Calculated properties

Crystal & System & Theory & Remark & Result \\
\hline
melt-quenched amorphous (In$_{0.67}$Ga$_{0.17}$Al$_{0.16}$)$_{2}$O$_{3}$ & - & r2SCAN+rVV10 & a learned potential made the glass & Cahill–Pohl κ$_{min}$ at 300 K 0.97 W/m-K; high-temperature k$_{min}$ from the Cahill model 1.1 W/m-K; v$_{L}$ 5.34 km/s; shear wave speed 2.71 km/s \\
melt-quenched amorphous Al-Si-Zr-O (cation ratio Al:Si:Zr = 80:14:6) & - & r2SCAN+rVV10 & a learned potential made the glass; this method failed its lab check; its conductivities tend to be low & Allen–Feldman (AF) thermal conductivity at T = 300 K 1.33 W/m-K; thermal diffusivity κ/(ρc) at 300 K 0.556 mm²/s \\
melt-quenched amorphous gallium tin zinc zirconium oxide (Ga$_{0.32}$Sn$_{0.3}$Zn$_{0.21}$Zr$_{0.17}$O$_{1.63}$) & - & r2SCAN with HSE06's shift & a learned potential made the glass & n(633 nm) 2.014 \\
amorphous Hf56La44 oxide & - & r2SCAN+rVV10 & a learned potential made the glass; this method failed its lab check; its conductivities tend to be low & Allen–Feldman (AF) thermal conductivity at T = 300 K 0.772 W/m-K; thermal diffusivity κ/(ρc) at 300 K 0.333 mm²/s \\
amorphous Al69Ba17Hf14 oxide & - & r2SCAN+rVV10 & a learned potential made the glass; this method failed its lab check; its conductivities tend to be low & Allen–Feldman (AF) thermal conductivity at T = 300 K 0.782 W/m-K; thermal diffusivity κ/(ρc) at 300 K 0.369 mm²/s \\
amorphous ZrSiO4 & interstitial O, mean over sites & HSE & this method missed its lab check; a learned potential made the glass; only 2 of 6 sites gave a value & unrelaxed charge transition level from E$_{VBM}$, -2 → -1 in the -2 geometry 0.49 eV; vertical transition level (-2 → -1), depth below the conduction band minimum 5.18 eV \\
melt-quenched amorphous aluminum boron silicon oxide (Al$_{0.38}$B$_{0.37}$Si$_{0.25}$O$_{1.625}$) & - & r2SCAN+rVV10 & a learned potential made the glass & mean Born effective charge (BEC) on aluminum atoms 2.75 e; mean Born effective charge (BEC) on boron atoms 2.19 e; mean Born effective charge (BEC) on oxygen atoms -1.63 e; mean Born effective charge (BEC) on silicon atoms 3.14 e \\
melt-quenched amorphous Se-As-Si (27 at.% As and 23 at.% Si, balance Se) & - & r2SCAN+rVV10 & a learned potential made the glass & mass density ρ$_{m}$ 3.74 g/cc \\
amorphous Sb30Ge7Se56S7 & - & r2SCAN+rVV10 & a learned potential made the glass; this method failed its lab check; its conductivities tend to be low & 100 K thermal conductivity by the Allen-Feldman (AF) method 0.145 W/m-K; 150 K thermal conductivity by the Allen-Feldman (AF) method 0.154 W/m-K; 200 K thermal conductivity by the Allen-Feldman (AF) method 0.158 W/m-K; 250 K thermal conductivity by the Allen-Feldman (AF) method 0.160 W/m-K; 400 K thermal conductivity by the Allen-Feldman (AF) method 0.162 W/m-K; 500 K thermal conductivity by the Allen-Feldman (AF) method 0.163 W/m-K \\
melt-quenched amorphous As-Te-Se (33 at.% Te and 28 at.% Se, balance As) & - & r2SCAN+rVV10 & a learned potential made the glass & mass density ρ$_{m}$ 5.00 g/cc \\
melt-quenched amorphous HfO$_{2}$ & Ti in an interstitial position (Ti$_{i}$), mean over sites & HSE & this method missed its lab check; a learned potential made the glass; only 1 of 5 sites gave a value & unrelaxed charge transition level from E$_{VBM}$, +1 → 0 in the +1 geometry 5.53 eV; vertical transition level (+1 → 0), depth below the conduction band minimum 0.11 eV \\
melt-quenched amorphous Si$_{0.795}$C$_{0.148}$N$_{0.057}$:H (12 at.% H, 2.350 g/cc) & - & r2SCAN+rVV10 & a learned potential made the glass & hydrostatic pressure -0.9 GPa \\